Computed values

melt-quenched amorphous Al–Ge–Si–O (20.2 at.% Al, 14.7 at.% Ge, 1.8 at.% Si and 63.3 at.% O) / r2SCAN+rVV10 (remark: a learned potential made the glass; this method failed its lab check; its conductivities tend to be low) / κAF at room temperature 0.988 W/m·K / thermal diffusivity κ/(ρc) at room temperature 0.420 mm²/s
amorphous Ge38As31Se31 / r2SCAN+rVV10 (remark: a learned potential made the glass; this method failed its lab check; its conductivities tend to be low) / κAF at room temperature 0.206 W/m·K / thermal diffusivity κ/(ρc) at room temperature 0.137 mm²/s
amorphous Al80Hf20 oxynitride with 50% N / r2SCAN+rVV10 (remark: a learned potential made the glass; this method failed its lab check; its conductivities tend to be low) / κAF at room temperature 1.05 W/m·K / thermal diffusivity κ/(ρc) at room temperature 0.438 mm²/s
amorphous Hf67Si28Al5 oxynitride with 50% N / r2SCAN+rVV10 (remark: a learned potential made the glass; this method failed its lab check; its conductivities tend to be low) / κAF at room temperature 0.701 W/m·K / thermal diffusivity κ/(ρc) at room temperature 0.305 mm²/s